Computed values

According to PBE0, Ni substituting for Li in Li2CuO2 (C2/m) (1 in 12) has a calculated HOMO-LUMO gap of 1.262 eV, a total magnetization of the cell of 7 Bohr magnetons and a largest single-site spin moment (m$_{max}$) of 1.159 Bohr magnetons.
At the rev-vdW-DF2 level, Ni substituting for Cu (8-fold site) in Ag5Cu4 (I4/mmm) (6.25% Ni) shows a mean density of states in a window of roughly ±0.4 eV centred on E$_F$ of 0.330 states/eV per atom.
According to DFT-r2SCAN, Sn$_6$S$_5$ (C2/m) has a mean density of states in a window of roughly ±0.4 eV centred on E$_F$ of 0.264 states/eV per atom.
According to DFT-HSE06, the (100) surface of Pd7Cu5 (C2/m) (10.8 Å film) (remark: doubtful: it includes the strain energy of another functional's geometry) has a surface formation energy of 1.6 J/m^2.
At the DFT-HSE06 level, a Fe dopant on an Al site in YIrAl$_4$Si$_2$ (P4/mmm) (1-in-16 replacement) shows a mean density of states in a window of roughly ±0.4 eV centred on E$_F$ of 0.218 states/eV per atom, a spin polarization around the Fermi energy of 1.46 %, a total magnetization of the cell of 2.729 Bohr magnetons and a largest single-site spin moment (m$_{max}$) of 2.936 Bohr magnetons.
At the DFT-r2SCAN level, WSeO$_6$ (R$\bar{3}$) shows an electron band mass of 0.83 m0.
At the DFT-r2SCAN level, an Al dopant on a Si site in Ti$_5$Si$_3$ (P6$_3$/mcm) (1-in-18 replacement) shows a substitutional energy of 1.4 eV.
According to r2SCAN+D3(BJ), Cs4SeSO6 (P3m1, trigonal) (remark: doubtful: it includes the strain energy of another functional's geometry) has a formation energy per atom of -1.8 eV atom⁻¹.
According to DFT-HSE06, a Co dopant on a Pt site in Nb$_2$PtSi$_2$ (P4/mbm) (1-in-6 replacement) has a mean density of states in a window of roughly ±0.4 eV centred on E$_F$ of 0.402 states/eV per atom.
According to DFT-HSE06, a Cl dopant on an O site (site 1 of 3) in La$_2$HfO$_5$ (C2/c) (10% Cl-doped) has a calculated max. energy gap near E$_F$ of 2.947 eV, a calculated HOMO-LUMO gap of 1.181 eV, a total magnetization of the cell of 1 Bohr magnetons and a largest single-site spin moment (m$_{max}$) of 0.079 Bohr magnetons.
According to DFT-r2SCAN, a Mg dopant on a Na site (site 1 of 2) in C14 Laves phase Na$_2$Ba (P6$_3$/mmc) (1-in-24 replacement) has a unit-cell edge length a of 7.343 angstrom, a cell length c of 11.88 angstrom, an average distance from the impurity site to the 6 nearest atoms of 3.593 angstrom and a ΔV/V (per-atom volumes) of -1.818 %.
According to DFT-r2SCAN, the (010) surface of KCNS (Pbcm) (16.4 Å film) has a surface formation energy of 0.2 J/m^2.